DFT results

At the DFT-PBEsol level, a nanosheet of ordered VS1.5Se0.5 (remark: doubtful) shows a work function Φ of 5.16 eV.
According to DFT-PBEsol, PbSbAsO6 in P-31c, #163 ((0001) biaxial strain, ε = +2.4%) has a mean atomic volume of 14.0 Å^3/atom.